amorphous InGaZnO4, Zn atom (bonded to 4 O; 3.71 Å from the defect) at an O vacancy (charge 0; the missing O was bonded to 1 In, 1 Ga and 1 Zn; nearest metals In at 1.4 Å, Ga at 1.6 Å, Zn at 2.3 Å, Zn at 2.8 Å and Zn at 3.0 Å) by HSE06 on r2SCAN geometries (remark: such values missed their lab check; a learned potential made the glass) → quadrupole coupling C_Q of ⁶⁷Zn 14.4 MHz
wurtzite Al0.67Sc0.33N alloyed with La at 8.33% of the cation sites, zero pressure, one Al28Sc16La4N48 SQS by r2SCAN → longitudinal sound speed along c at open circuit 8.16 km/s
rutile GeO2 in P42/mnm, Cu on Ge's site, charge -1, spin 1, about D2h symmetry, nucleus: O with 3 Ge at 1.89 Å, 4.35 Å from the atom with the most spin, mean of 2 alike by HSE06 → principal ¹⁷O hyperfine value (smallest in size) -2.61 MHz, principal ¹⁷O hyperfine value (middle in size) -2.61 MHz, principal ¹⁷O hyperfine value (largest in size) -6.38 MHz, core-polarization part of the isotropic ¹⁷O hyperfine coupling 0.87 MHz
amorphous In-Ga-Zn oxide (In:Ga:Zn = 4:1:1), O atom (bonded to 4 In; 3.34 Å from the defect) at interstitial H (charge +1; as a hydroxyl; nearest metals Zn at 2.5 Å, In at 2.6 Å, Ga at 2.6 Å, In at 2.7 Å and In at 3.0 Å) by LAK on r2SCAN geometries (remark: such values missed their lab check; a learned potential made the glass) → quadrupole coupling C_Q of ¹⁷O -2.39 MHz
Hf0.5Zr0.5O2:Ge (polar orthorhombic, Pca2_1) with Ge on 3.12% of cation sites and 3.12% of O sites vacant, the vacancies uncompensated, at zero stress, single quasirandom Zr16Hf15GeO62 supercell without domain walls, tensor axes: 1 long axis, 3 along P (P = 0 in fluorite) by r2SCAN+rVV10 → clamped-ion piezoelectric constant e33 0.64 C/m², internal-strain part of the piezoelectric constant e33 -2.18 C/m², clamped-ion elastic constant C33 421 GPa
H replacing O in the TiN(001)/m-HfO2(010)/TiN(001) MIM stack, interface #1, 9.9 Å from the electrode's outermost atomic layer, in the monoclinic phase of HfO2, CN = 3 (Hf), 9.4×10¹³/cm² by HSE06 (remark: one site in one model; not checked against measurements) → formation energy at the electrode's Fermi level (against H2 molecules and O2 molecules) 5.72 eV
wurtzite gallium mononitride in P6_3mc, hexagonal, substitutional Pt on the Ga site (PtGa) by HSE06 → emission width at 300 K (electron capture at charge +1) 0.51 eV
the reaction HCOOH* → CHOH* + O* on Mo(110) precovered with 10.7 F per nm², 1.12 nm² cell by harmonic transition-state theory on r2SCAN+rVV10//rev-vdW-DF2 (remark: the same calculation in rev-vdW-DF2 missed its lab check on clean surfaces' barriers; the layer rearranges into a higher form than its reference, and a lower one may exist; the layer has a lower arrangement that the search missed; the barrier may be far too high, as the top wasn't joined to the reactant; no saddle, as the path falls straight to the products) → log10 of the forward rate constant in s⁻¹ (200 °C) 7.2, log10 of the forward rate constant in s⁻¹ (300 °C) 8.2, log10 of the forward rate constant in s⁻¹ (400 °C) 8.9, log10 of the backward rate constant in s⁻¹ (300 °C, per site at unit coverages) -2.4
unsupported 6-cation-layer HfO2 (001) slab cleaved from the monoclinic P21/c phase, with 1 adsorbed NH3 per face in a 26 Å² surface unit cell by one-shot HSE06 on r2SCAN+rVV10 orbitals and geometries (remark: not checked against measurements; sensitive to the arrangement of H; the k-mesh can miss a band edge) → electron affinity (from the bulk band edge, face with the higher vacuum level) 1.50 eV, electron affinity (from the bulk band edge, face with the lower vacuum level) 1.33 eV
C-type scandium sesquioxide, substitutional W on the Sc site (WSc), Wyckoff 8a site, 6-fold coordinated by O, mean neighbour distance 2.12 Å by r2SCAN with HSE06 band edges (remark: such peaks were too low in GaN) → emission peak if radiative (electron capture at charge +3) 2.06 eV
gas-phase negative ion formation via e⁻ + InHCl → InCl + H⁻ by ωB97M-V//ωB97X-D3(BJ) (remark: not checked against measurements) → thermochemical threshold energy at 0 K 0.05 eV
cyclo[CH2CH2CH2CHCHCH]* → chd* + H* on W(110), chd: 1,3-cyclohexadiene by RPBE//rev-vdW-DF2 (remark: not checked against measurements) → reaction energy (each species adsorbed separately) -0.39 eV